Computed values

According to HSE06, the (110) facet of LiMgPtSb [F-43m] (d_slab = 6.9 Å) (remark: doubtful: it includes the strain energy of another functional's geometry) has a surface formation energy of 0.54 J/m2.
At the AM05 level, the (100) facet of AlAsO4 [P2_1] (d_slab = 8.9 Å) (remark: doubtful: it includes the strain energy of another functional's geometry) shows a surface formation energy of 1.74 J/m2.
According to PBEsol, the (001) facet of NbCoSi [P4/nmm] (d_slab = 12.3 Å) has a surface formation energy of 2.61 J/m2.
According to r2SCAN+SOC, the (100) facet of BaAg2Al2 [P4/nmm] (d_slab = 6.9 Å) (remark: doubtful: it includes the strain energy of another functional's geometry) has a surface formation energy of 0.75 J/m2.
According to r²SCAN, the (010) facet of Ti6RuCu5 [Cmm2] (d_slab = 13.1 Å) has a surface formation energy of 1.84 J/m2.
At the N12 level, the (110) facet of Cd2OSe [Cmc2_1] (d_slab = 10.8 Å) (remark: doubtful: it includes the strain energy of another functional's geometry) shows a surface formation energy of 0.33 J/m2.
According to LDA, the (110) facet of CsAuSe3 [C2/c] (d_slab = 11.0 Å) (remark: doubtful: it includes the strain energy of another functional's geometry) has a surface formation energy of 0.28 J/m2.
According to PBEsol, the (110) facet of Fe3Al2B2 [Cmmm] (d_slab = 11.4 Å) has a surface formation energy of 3.21 J/m2.
According to r2SCAN+D3(BJ)-ATM+SOC, the (010) facet of CsBF4 [Pnma] (d_slab = 8.7 Å) (remark: doubtful: it includes the strain energy of another functional's geometry) has a surface formation energy of 0.21 J/m2.
At the SCAN+rVV10 level, the (110) facet of MoIr [P4/mmm] (d_slab = 5.8 Å) shows a surface formation energy of 3.86 J/m2.
According to r²SCAN, the (010) facet of TaVWSi6 [Fmm2] (d_slab = 4.0 Å) has a surface formation energy of 2.26 J/m2.
At the PET-OMat-S (machine-learned potential) level, the (100) surface of Zr4NiGe [I422] (9.7 Å film) shows a surface formation energy of 1.79 J/m2.
At the r²SCAN level, the (100) facet of In2AsSb [P4/nmm] (d_slab = 5.7 Å) (remark: doubtful: it includes the strain energy of another functional's geometry) shows a surface formation energy of 0.28 J/m2.
At the LDA level, the (001) facet of CeRu4Sn6 [I-42m] (d_slab = 14.6 Å) (remark: doubtful: it includes the strain energy of another functional's geometry) shows a surface formation energy of 1.65 J/m2.
At the MACE-MPA-0 (machine-learned potential) level, the (10-10) facet of Mn2ZnC [P6_3/mmc] (d_slab = 9.7 Å) shows a surface formation energy of 2.27 J/m2.
According to HSE06, the (010) facet of AuAsTe [P-1] (d_slab = 10.7 Å) (remark: doubtful: it includes the strain energy of another functional's geometry) has a surface formation energy of 0.00 J/m2.
According to r²SCAN, the (100) facet of Ni7Ge2Si [I4/mmm] (d_slab = 5.4 Å) has a surface formation energy of 1.82 J/m2.
At the PBEsol level, the (0001) facet of SnTe2 [P-3m1] (d_slab = 5.7 Å) shows a surface formation energy of 0.22 J/m2.
According to PBEsol, the (100) facet of AuCu3 [I4/mmm] (d_slab = 3.7 Å) has a surface formation energy of 1.64 J/m2.
According to PBEsol, the (010) facet of Ag2V2TiS6 [C2/m] (d_slab = 9.9 Å) has a surface formation energy of 0.47 J/m2.
At the LDA level, the (11-20) facet of Rh3Co4 [R-3m] (d_slab = 3.9 Å) (remark: doubtful: it includes the strain energy of another functional's geometry) shows a surface formation energy of 3.15 J/m2.
According to HSE06, the (010) surface of CaP4 [P21/c] (7.7 Å film) has a surface formation energy of 0.86 J/m2.
At the r²SCAN level, the (100) facet of V7Mo2 [C2/m] (d_slab = 4.5 Å) shows a surface formation energy of 3.00 J/m2.
According to r²SCAN, the (10-10) surface of V3Mo3Sb2 [R32] (6.1 Å film) has a surface formation energy of 2.15 J/m2.